AlN, substitutional Hf impurity at the Al site, charge 0, spin 1/2, about Cs symmetry, nucleus: Al with 4 N at 1.87 to 1.90 Å, 5.27 Å from the atom with the most spin
functional: HSE06
remark: the isotropic part lacks core polarization
aluminum-27 A-tensor principal value closest to zero: 16.2 MHz
aluminum-27 A-tensor principal value ranked second by magnitude: 16.6 MHz
²⁷Al principal hyperfine constant A_ii (largest in magnitude): 19.2 MHz

θ-Al2O3 (space group C2/m), N on O's site next to interstitial H, charge -1, spin 1/2, on the O site with 3 Al at a mean 1.83 Å, about Cs symmetry, nucleus: Al with 6 O at 1.78 to 2.03 Å, 4.69 Å from the atom with the most spin
functional: HSE06
remark: this charge is never the stable one; the isotropic part lacks core polarization
aluminum-27 A-tensor principal value closest to zero: 72.6 MHz
aluminum-27 A-tensor principal value ranked second by magnitude: 72.6 MHz
²⁷Al principal hyperfine constant A_ii (largest in magnitude): 80.2 MHz